First-principles data

Q: What does r2SCAN meta-GGA give for the point defect Li(Al)⁰ in AlLiSi (space group P4/nmm) (supercell size: 24 atoms)?
A: The average nearest-neighbor outward relaxation at the defect site is -0.034 Å and the maximum host-atom displacement Δr_max is 0.145 Å.

Task: estimate the DFT (PBE) result for the (11-20) face of CdHgS₂ (space group R3m) (6.2 Å slab).
Answer: CBM depth below vacuum 4.34 eV

Task: estimate the PBE+D3(BJ) result for a 2D sheet of SSeSi (space group P3m1) (2-layer-thick film).
Answer: electron effective mass m* 0.26 mₑ

Task: estimate the PBE+D3(BJ) result for a 2D sheet of AlClO (space group Pmmn) (2-layer-thick film).
Answer: average nearest-neighbor distance ⟨d_NN⟩ 2.014 Å, vertical height h between the lowest and highest atoms 12.86 Å and mean interlayer distance 7.833 Å

Task: estimate the HSE06@PBE result for a neutral Zn interstitial in Cd3ZnS4 (space group P3m1) (under -2.4% of biaxial strain in the (0001) plane (on the ordered crystal's own axes), 32-atom cell).
Answer: calculated largest gap near E_F 0.821 eV and calculated gap between the highest occupied and lowest unoccupied levels 0.821 eV

Task: estimate the RPBE result for the (110) face of Heusler InMnNi₂ (8.4 Å slab).
Answer: net magnetization 1.11 Bohr magnetons per atom

Q: What does DFT (PBE) give for GeO₈SiSn₂ (space group Pmmm)?
A: The directionally averaged hole effective mass (harmonic mean) is 1.743 mₑ.

Task: estimate the optB88-vdW result for the point defect I(S) in bulk Janus 2H-MoSSe (+1.5% biaxial strain in the (0001) plane, 1/8 doping) (remark: doubtful: it includes the strain energy of another functional's geometry).
Answer: ΔE_sub 1.90 eV

Q: What does HSEsol give for the (010) face of HfO₄V (space group Cmmm) (6.6 Å slab)?
A: The largest single-site spin moment (m_max) is 0.795 Bohr magnetons.

Task: estimate the MACE-MPA-0 (machine-learned potential) result for Ga2AlP2As (space group P3m1).
Answer: formation energy -0.46 eV atom⁻¹

Q: What does DFT (PBE) give for Si substituting for Ga (site 2 of 4) in InGa4N5 (space group R3m) (1 in 12)?
A: The cell parameter a is 3.275 Å, the length of lattice vector c is 40.52 Å, the average distance from the dopant site to its 4 nearest neighbors is 1.811 Å and the volumetric strain based on volume per atom is -0.433 %.

Q: What does vdW-DF-C09 give for ZrSeTe (space group P3m1)?
A: The cell volume per atom is 27.1 Å³ per atom.

Q: What does WC give for the (11-20) surface of Si2CGe (space group P3m1) (5.1 Å film)?
A: The density of states within about 0.2 eV of the Fermi energy is 0.531 states/eV per atom.

Task: estimate the DFT (PBE) result for the (010) surface of TaNbO5 (space group Cm) (9.6 Å film).
Answer: IP 6.21 eV

Q: What does DFT (PBE) give for C₃Si₂Sn (space group P3m1)?
A: The cell parameter a is 3.266 Å and the length of lattice vector c is 8.061 Å.

Task: estimate the DFT (PBE) result for the point defect Ti(Al) in AlMgO₄Sc (space group R3m) (biaxially strained by +0.5% in the ordered crystal's own (0001) plane, 1 out of 4).
Answer: cell parameter a 3.285 Å, length of lattice vector c 25.29 Å, average distance from the dopant site to its 5 nearest neighbors 1.991 Å and volumetric strain based on volume per atom 1.305 %